compound, space group, method, remark, density of electronic states g(E) within roughly 0.2 eV on either side of the Fermi level [states/eV per atom], spin polarization near the Fermi level [%], maximum spin magnetic moment on a single atom [μ_B]
MgO4TiV, Cm, DFT (PBEsol), not the ground state, 0.409, 40.63, 1.739